zinc-blende InAs [F-43m], interstitial Al, charge +3, no free-carrier scattering, 1e20 defects/cm³ by r²SCAN + T-matrix and Boltzmann transport (remark: this method missed its lab check on dopants that give free carriers; the defect's scattering is probably a little low; the host's gap nearly or wholly closes in this functional) -> reduction of the lattice thermal conductivity at 300 K 44 %, added thermal resistivity at 300 K 33 m K/kW
cubic InP [F-43m], C_In, q = -1, C relaxed off-site, no electron–phonon scattering, defect density 1e20 cm⁻³ by HSE06 (partly with r²SCAN force constants) + T-matrix and Boltzmann transport (remark: the same calculation in r2SCAN missed its lab check on dopants that give free carriers; the defect's scattering is probably a little low; rough, as its electronic state depends on the k-points) -> reduction of the lattice thermal conductivity at 300 K 70 %, added thermal resistivity at 300 K 33 m K/kW
alpha-Al₂O₃, Cᵢ, defect charge -2, conc. 1E20 cm-3, w/o free-carrier scattering, directional avg. by PBEsol (partly with r²SCAN force constants) + T-matrix and Boltzmann transport (remark: the same calculation in r2SCAN missed its lab check on dopants that give free carriers; the defect's scattering is probably a little low) -> reduction of the lattice thermal conductivity at 300 K 30 %, added thermal resistivity at 300 K 12 m K/kW
bixbyite In₂O₃ [Ia-3], B_O, q = +5, B relaxed off-site to a vacancy–interstitial-like geometry, no electron–phonon scattering, defect density 1e20 cm⁻³ by HSE06 (partly with r²SCAN force constants) + T-matrix and Boltzmann transport (remark: the same calculation in r2SCAN missed its lab check on dopants that give free carriers; the defect's scattering is probably a little low) -> reduction of the lattice thermal conductivity at 300 K 34 %, added thermal resistivity at 300 K 41 m K/kW